First-principles data

zinc-blende GaAs in F-43m, In on Ga's site next to Se on As's site
functional: hybrid DFT (HSE06)
association energy for (In(Ga)-Se(As))^{•} from In(Ga)^{×} + Se(As)^{•} (> 0 is attractive): 0.09 eV

BN in F-43m, vacancy of N next to interstitial H
functional: hybrid DFT (HSE06)
remark: the atom fills the vacancy; v_N–H_i can rearrange into a lower defect; v_N can rearrange into a lower defect
association energy for p-type limit, E_F = E_v (> 0 is attractive): 2.14 eV
association energy for E_F = E_v + E_g/2 (> 0 is attractive): 3.27 eV

InGaZnO4 in P2/m, F on O's site next to Mg on Zn's site, an ordered alloy
functional: hybrid DFT (HSE06)
association energy for p-type limit, E_F = E_v (> 0 is attractive): 0.08 eV
association energy for E_F = E_v + E_g/2 (> 0 is attractive): 0.08 eV
association energy for n-type limit, E_F = E_c (> 0 is attractive): 0.08 eV
association energy for neutral pair from neutral constituents (> 0 is attractive): 0.08 eV

rutile tin dioxide in P42/mnm, aluminum-vacancy pair (Al(Sn)–V(O))
functional: hybrid DFT (HSE06)
association energy for (Al(Sn)-V(O))^{••} from Al(Sn)^{×} + V(O)^{••} (> 0 is attractive): 0.78 eV
association energy for (Al(Sn)-V(O))^{•} from Al(Sn)′ + V(O)^{••} (> 0 is attractive): 1.46 eV

quartz (silica) in P3221, magnesium-sodium pair (Mg(Si)–Na(i))
functional: hybrid DFT (HSE06)
remark: the host may rearrange around Mg_Si–Na_i(+2); the host may rearrange around Mg_Si(+1); a lower state of Mg_Si(+1) may be missing
association energy for (Mg(Si)-Na(i))^{••} from Mg(Si)^{•} + Na(i)^{•} (> 0 is attractive): 0.43 eV

m-zirconia, tantalum-vacancy pair (Ta(Zr)–V(Zr))
functional: DFT (r2SCAN)
remark: v_Zr can rearrange into a lower defect
association energy for (Ta(Zr)-V(Zr))′′′ from Ta(Zr)^{•} + V(Zr)′′′′ (> 0 is attractive): 1.02 eV

zincblende zinc selenide, chlorine-hydrogen pair (Cl(Se)–H(i))
functional: DFT (r2SCAN)
remark: Cl_Se–H_i(+2) is lower with its parts further apart
association energy for (Cl(Se)-H(i))^{••} from Cl(Se)^{•} + H(i)^{•} (> 0 is attractive): -0.46 eV

monoclinic hafnium oxide, fluorine-sulfur pair (F(O)–S(O))
functional: DFT (r2SCAN)
remark: a level of F_O–S_O may be missing
association energy for (F(O)-S(O))^{•••} from F(O)^{•} + S(O)^{••} (> 0 is attractive): -0.11 eV
association energy for (F(O)-S(O))^{•} from F(O)^{•} + S(O)^{×} (> 0 is attractive): 0.29 eV

α-Al2O3 in R-3c, Hf on Al's site next to N on O's site
functional: hybrid DFT (HSE06)
remark: Hf_Al–N_O(+4) may not be converged; N_O(+4) may not be converged
association energy for p-type limit, E_F = E_v (> 0 is attractive): -1.46 eV

monoclinic gallium oxide, fluorine-zirconium pair (F(O)–Zr(Ga))
functional: PBE0
association energy for (F(O)-Zr(Ga))^{••} from F(O)^{•} + Zr(Ga)^{•} (> 0 is attractive): -0.60 eV

monoclinic ordered Hf0.5Zr0.5O2 in Pc, lanthanum-tungsten pair (La(Zr)–W(Hf)), an ordered alloy
functional: PBE0
remark: some electrons of La_Zr–W_Hf(-4) may be the host's own; some electrons of W_Hf(-3) may be the host's own
association energy for (La(Zr)-W(Hf))′′′′ from La(Zr)′ + W(Hf)′′′ (> 0 is attractive): -0.06 eV

zinc-blende SiGe in F-43m, vacancy of Ge next to interstitial O, an ordered alloy
functional: hybrid DFT (HSE06)
remark: v_Ge–O_i(-2) can rearrange into a lower defect; the host may rearrange around v_Ge–O_i(-2); v_Ge–O_i can rearrange into a lower defect; v_Ge(-2) can rearrange into a lower defect
association energy for (V(Ge)-O(i))′′ from V(Ge)′′ + O(i)^{×} (> 0 is attractive): 2.48 eV

wurtzite aluminum nitride in P63mc, lithium-lithium pair (Li(Al)–Li(Al))
functional: DFT (r2SCAN)
remark: Li_Al–Li_Al(-4) may not be converged; Li_Al–Li_Al can rearrange into a lower defect
association energy for (Li(Al)-Li(Al))′′′′ from Li(Al)′′ + Li(Al)′′ (> 0 is attractive): -2.32 eV

diamond cubic Si in Fd-3m, In on Si's site next to a vacancy of Si
functional: hybrid DFT (HSE06)
remark: the host may rearrange around v_Si(-2)
association energy for n-type limit, E_F = E_c (> 0 is attractive): 1.40 eV

4H-silicon carbide in P63mc, vacancy-fluorine pair (V(Si)–F(i))
functional: hybrid DFT (HSE06)
remark: v_Si–F_i(+1) can rearrange into a lower defect; v_Si–F_i can rearrange into a lower defect; v_Si can rearrange into a lower defect
association energy for (V(Si)-F(i))^{•} from V(Si)^{×} + F(i)^{•} (> 0 is attractive): 3.63 eV

zincblende gallium antimonide, beryllium-vacancy pair (Be(Ga)–V(Sb))
functional: hybrid DFT (HSE06)
remark: the host may rearrange around Be_Ga–v_Sb(-2); v_Sb(-1) can rearrange into a lower defect; v_Sb can rearrange into a lower defect
association energy for n-type limit, E_F = E_c (> 0 is attractive): 0.08 eV